DFT results

crystal of SnO2 with gallium doping of 10^15 per cm³, thermally annealed at 950 °C following 950 °C growth at anion share 1 under hydrogen at 10^0 bar
functional: VASP (PBEsol with hybrid band edges)
remark: hydrogen from H2 or its compound with the anion, whichever gives it the lower chemical potential
Fermi level EF at T = 300 K: 1.04 eV
log10 of the solid solubility limit in atoms/cm³: 18.08
supersaturation expressed as a chemical potential difference: -1.19 eV

crystal of GeO2 with gallium doping of 10^16.3 per cm³, thermally annealed at 600 °C following 600 °C growth at anion share 1 under hydrogen at 10^−5 bar
functional: VASP (PBEsol with hybrid band edges)
remark: hydrogen from H2 or its compound with the anion, whichever gives it the lower chemical potential
Fermi level EF at T = 300 K: 0.577 eV
EA − EV: 0.178 eV
log10 of the solid solubility limit in atoms/cm³: 16.63
supersaturation expressed as a chemical potential difference: -0.114 eV

cubic GaN, doped with 10^16.2 cm⁻³ Mg, grown at 1200 °C with anion share 1
functional: our DFT code (r2SCAN)
Fermi level EF at T = 300 K: 0.227 eV

magnesium-doped AlN with a dopant concentration of 10^16 cm⁻³, grown at 1100 °C with anion share 1 and a hydrogen partial pressure of 10^−1 bar
functional: our DFT code (r2SCAN)
remark: hydrogen from H2 or its compound with the anion, whichever gives it the lower chemical potential
Fermi level EF at T = 300 K: 0.282 eV
log10 of the solid solubility limit in atoms/cm³: 18.46
supersaturation expressed as a chemical potential difference: -1.32 eV

lithium-doped ZnO with a dopant concentration of 10^17 cm⁻³, grown at 1100 °C with anion share 0.9 and a hydrogen partial pressure of 10^−2 bar
functional: our DFT code (r2SCAN)
remark: hydrogen from H2 or its compound with the anion, whichever gives it the lower chemical potential
Fermi level EF at T = 300 K: 0.215 eV
EA − EV: 0.234 eV
log10 of the solid solubility limit in atoms/cm³: 20.97
supersaturation expressed as a chemical potential difference: -1.59 eV